With RPBE//rev-vdW-DF2, we obtain for the reaction O3* → O2* + O* on Ru(10-15) precovered with 1.2 dmpd per nm² (1.69 nm² cell, dmpd: 2,4-dimethylpentadienyl) (remark: no saddle was found on the path) an energy of the proposed path's top relative to the gas-phase reactant of -3.35 eV.